Simulation summary

Crystal; Space group; Functional; Estimated depth of Ce³⁺'s 5d level below the conduction band [eV]
SrCaSi₂N₄; I4̄, no. 82; PBEsol, at the ground state's structure; 1.52
Ca₂SiO₄; Fddd, no. 70; PBEsol, at the ground state's structure; 0.50
CaSiN₂; P2₁2₁2₁, no. 19; PBEsol, at the ground state's structure; 1.49
YF₃; P6₃/m, no. 176; PBEsol, at the ground state's structure; 0.89
YOCl; R3̄m, no. 166; PBEsol, at the ground state's structure; 0.59
Ca₃Si₂P₂N₈; P4̄, no. 81; PBEsol, at the ground state's structure; 1.35
YSBr; Pmmn, no. 59; PBEsol ΔSCF estimate; 0.44